Formula, Space group, Case, Functional, Remark, Result
CdHg₂S₃, I4̄m2, "neutral vacant S site (next to 2 Cd and 2 Hg), 30-atom supercell, referenced to the pure elements", SevenNet-0 (machine-learned potential), -, formation energy 1.5 eV
L21 UNi₂In, -, "(110) slab, film thickness 4.5 Å", DFT (PBEsol), -, DOS within ~0.2 eV of E_F 2.481 states/eV per atom; degree of spin polarisation around E_F 71.74 %; maximum local spin moment 1.793 μB
Hf₅Ge₃, P6₃/mcm, "Au at the Hf position (15-fold site), 1 in every 20 substituted", DFT (PBEsol), -, DOS within ~0.4 eV of E_F 0.500 states/eV per atom
Na₃LiTi₄Ir₄Sn₄, P4̄3m, -, MACE-MPA-0 (machine-learned potential), -, ΔH_f -0.4 eV atom⁻¹
Ca5RhPd4, P4/mmm, "(101) surface, 10.3 Å film", DFT (PBEsol), -, DOS within ~0.2 eV of E_F 0.424 states/eV per atom
Sr₃TiO₅, I4/mcm, "Na at the Sr position (10-fold site), 1 in every 12 substituted", DD-r2SCANH, -, theoretical largest gap near E_F 4.728 eV; theoretical energy separation between the highest filled and lowest empty states 0.000 eV; total magnetic moment per cell 1 μB; maximum local spin moment 0.243 μB
Zn₈S₅Se₂Te, P3m1, "neutral Te antisite on the Zn site (site 5 of 8), 48-atom supercell", hybrid DFT (HSE06), -, theoretical largest gap near E_F 0.523 eV; theoretical energy separation between the highest filled and lowest empty states 0.523 eV; total magnetic moment per cell 0.000 μB; maximum local spin moment 0.000 μB
Zr₂Ni₄InGa, P3̄m1, "(101̄0) slab, film thickness 7.2 Å", vdW-DF2, -, E_vac − E_F 4.2 eV
CoNi5, P-6m2, "(11-20) surface, 4.9 Å film", DFT (r2SCAN), -, E_vac − E_F 4.3 eV
La₄Sc, I4/mmm, "(101) slab, film thickness 3.6 Å", r2SCAN+SOC, doubtful: it includes the strain energy of another functional's geometry, surface energy 1.0 J/m2
ScBi3O6, P21/c, -, DFT-LDA, -, conduction-band effective mass 0.52 m_0
Hf₄ZnGaN₂, P6̄m2, "Co at the Zn position, 1 in every 4 substituted", hybrid DFT (HSE06), -, DOS within ~0.4 eV of E_F 0.280 states/eV per atom
pyrite iridium oxide, -, "H at the O position, 1 in every 16 substituted", DFT (r2SCAN), -, "a 4.869 angstrom; doped-site bond distance d_avg, averaged over the 3 nearest neighbours 1.946 angstrom; relative change in volume per atom -0.705 %"
Zr₄CoRu₃Si₄, P1̄, -, BEEF-vdW, doubtful: it includes the strain energy of another functional's geometry, "E_mix (ref. ZrCoSi and ZrRuSi, both Cmcm) -1.080 meV per atom"
CaMg₃, P6₃/mmc, "(0001) slab, film thickness 10.6 Å", DFT (PBEsol), doubtful, DOS within ~0.2 eV of E_F 0.671 states/eV per atom
Y4SnSiS2, I-4m2, -, DFT (PBEsol), -, ΔH_f -1.4 eV atom⁻¹
Mg5Y, -, "(101) film, about 13 Å thick ({301} on the underlying tetragonal axes)", DFT-LDA, -, DOS within ~0.2 eV of E_F 0.772 states/eV per atom
Rb2InBr5, P4/mmm, -, DFT (r2SCAN), doubtful, harmonic mean of the directional hole effective masses 1.179 m_0
CuC₄N₂H₄Cl₂, -, "Hg at the Cu position in a sheet, 1 in every 4 substituted", hybrid DFT (HSE06), doubtful: two programs disagree under PBEsol, total magnetic moment per cell 3 μB; maximum local spin moment 0.701 μB
TaAu2Cu, P4mm, "(110) surface, 10.1 Å film", MS-PBEl, -, DOS within ~0.2 eV of E_F 0.652 states/eV per atom
1T-TiTe2, P-3m1, "Bi substituting for Te, 1 in 18", r2SCAN+D3(BJ), -, substitution energy E_sub 1.3 eV
Al₂S₂Se, C2/m, "2D form, number of layers: 4", DFT-LDA, -, VBM depth below vacuum 6.1 eV
Rh2O3(II)-type aluminum oxide, -, "Mo at the Al position, 6.25% Mo-doped", SCAN, "doubtful: differences from other cells or methods may come from unequal k-meshes, smearings or other settings", maximum local spin moment 2.466 μB
LaNiBi, F-43m, "(110) surface, 7.0 Å film", BLYP, -, E_vac − E_F 3.3 eV